First-principles data

corundum-type V2O3 [R-3c]
functional: r²SCAN
remark: the magnetic order is undecided
net magnetic moment μ: 0.00 Bohr magnetons per atom

TiB2O5 [#160]
functional: r2SCAN+U
net magnetic moment μ: 0.00 Bohr magnetons per atom

rhodium orthovanadate [#109]
functional: r2SCAN+U
net magnetic moment μ: 0.00 Bohr magnetons per atom

NiTc3Sc2 [#194]
functional: r²SCAN
net magnetic moment μ: 0.08 Bohr magnetons per atom

NbTi6CN6 [#194]
functional: r²SCAN
net magnetic moment μ: 0.00 Bohr magnetons per atom

zincblende indium(III) arsenide [#216]
functional: r2SCAN+rVV10
net magnetic moment μ: 0.00 Bohr magnetons per atom

Y15Bi4Mg5AsSe15 [P4/mmm]
functional: r2SCAN+rVV10
net magnetic moment μ: 0.00 Bohr magnetons per atom

Ag6MgY2 [#139]
functional: r²SCAN
net magnetic moment μ: 0.00 Bohr magnetons per atom

SnO2 [Fd-3m]
functional: r2SCAN+rVV10
net magnetic moment μ: 0.00 Bohr magnetons per atom

TaVSi4 [P6422]
functional: r²SCAN
net magnetic moment μ: 0.00 Bohr magnetons per atom

CuYCa2 [#63]
functional: r²SCAN
net magnetic moment μ: 0.00 Bohr magnetons per atom

copper(I) perrhenate [#63]
functional: r2SCAN+U
net magnetic moment μ: 0.00 Bohr magnetons per atom

TlGeS [P-3m1]
functional: r2SCAN+rVV10
net magnetic moment μ: 0.00 Bohr magnetons per atom

Al6RbCsGe2Sb4 [#6]
functional: HSE
net magnetic moment μ: 0.00 Bohr magnetons per atom

NiAs-type MnSe [P63/mmc]
functional: r²SCAN
net magnetic moment μ: 0.00 Bohr magnetons per atom

SrCdHf2N4 [R-3m]
functional: r2SCAN+rVV10
net magnetic moment μ: 0.00 Bohr magnetons per atom

dinickel boride [#225]
functional: r²SCAN
net magnetic moment μ: 0.00 Bohr magnetons per atom

Sb2TeSe2 [R3m]
functional: rev-vdW-DF2
net magnetic moment μ: 0.00 Bohr magnetons per atom

BaRbP [#194]
functional: r2SCAN+rVV10
net magnetic moment μ: 0.00 Bohr magnetons per atom

potassium pentavanadate [#2]
functional: r2SCAN+rVV10
net magnetic moment μ: 0.00 Bohr magnetons per atom

GaY4S3 [#139]
functional: r²SCAN
net magnetic moment μ: 0.00 Bohr magnetons per atom

niobium(IV) fluoride [#139]
functional: r2SCAN+rVV10
net magnetic moment μ: 0.00 Bohr magnetons per atom

NOF3 [R3m]
functional: r2SCAN+rVV10
net magnetic moment μ: 0.00 Bohr magnetons per atom

V4LaBa3O12 [#229]
functional: r²SCAN
net magnetic moment μ: 0.00 Bohr magnetons per atom

Rh2PbO4 [#59]
functional: r²SCAN
net magnetic moment μ: 0.00 Bohr magnetons per atom

PaNb3O10 [P6mm]
functional: r2SCAN+rVV10
net magnetic moment μ: 0.00 Bohr magnetons per atom

Li2Te [P63/mmc]
functional: r2SCAN+D4
net magnetic moment μ: 0.00 Bohr magnetons per atom

CaLi3Si8 [#164]
functional: r²SCAN
net magnetic moment μ: 0.00 Bohr magnetons per atom

β-As2Te3 [R-3m]
functional: r2SCAN+D4
net magnetic moment μ: 0.00 Bohr magnetons per atom

SbAsTe2S [#156]
functional: r2SCAN+rVV10
net magnetic moment μ: 0.00 Bohr magnetons per atom

K2Hf3O8 [#2]
functional: r2SCAN0
net magnetic moment μ: 0.00 Bohr magnetons per atom

Al3AgTl2Si3O12 [#173]
functional: r²SCAN
net magnetic moment μ: 0.00 Bohr magnetons per atom